{"compound": "MoReS2Se2", "space_group": "No. 187", "method": "r2SCAN", "DOS at the Fermi level [states/eV per atom]": 0.345, "spin polarisation of the electronic states near the Fermi level [%]": 70.46, "max. atomic spin moment m_s [μ_B]": 0.529}
{"compound": "NbSn2S3Se3", "space_group": "P3m1", "system": "-4.5% biaxial strain in the (0001) plane", "method": "rev-vdW-DF2", "DOS at the Fermi level [states/eV per atom]": 0.301, "E_strain [meV atom⁻¹]": 46.14, "mean in-plane normal stress in the tension-positive convention [GPa]": -7.477}
{"compound": "tungsten ruthenium aluminum silicide (W3Ru3AlSi2)", "space_group": "No. 189", "method": "LAK", "DOS at the Fermi level [states/eV per atom]": 0.648}
{"compound": "HfTaNi2 intermetallic", "space_group": "No. 123", "method": "PBEsol+SOC", "DOS at the Fermi level [states/eV per atom]": 0.962, "Fermi velocity averaged over the Fermi surface [10⁵ m/s]": 3.422}
{"compound": "CsYGa4H4", "space_group": "P2/m", "method": "PBEsol", "DOS at the Fermi level [states/eV per atom]": 0.095}
{"compound": "Cu5AgSn2", "space_group": "Pmm2", "system": "on the lattice of Cu5NiSn2", "method": "PBE", "DOS at the Fermi level [states/eV per atom]": 0.272}
{"compound": "platinum nickel germanide (PtNiGe2)", "space_group": "No. 31", "method": "PW91", "DOS at the Fermi level [states/eV per atom]": 0.317}
{"compound": "Ru3PtRh2 intermetallic", "space_group": "No. 156", "method": "PBEsol", "DOS at the Fermi level [states/eV per atom]": 1.158}
{"compound": "tantalum titanium silicide (TaTiSi2)", "space_group": "No. 166", "method": "r2SCAN", "DOS at the Fermi level [states/eV per atom]": 0.603, "Fermi velocity averaged over the Fermi surface [10⁵ m/s]": 4.806}
{"compound": "Pd2AuAg intermetallic", "space_group": "No. 12", "method": "LAK", "DOS at the Fermi level [states/eV per atom]": 0.503, "Fermi velocity averaged over the Fermi surface [10⁵ m/s]": 5.508}
{"compound": "Ta2MoGa intermetallic", "space_group": "No. 225", "system": "at the lattice parameters of Ta2MoLi", "method": "r2SCAN", "DOS at the Fermi level [states/eV per atom]": 1.208, "Fermi velocity averaged over the Fermi surface [10⁵ m/s]": 3.003}
{"compound": "lead scandium niobium oxide (PbSc2NbO6)", "space_group": "No. 155", "method": "PBE", "DOS at the Fermi level [states/eV per atom]": 0.604}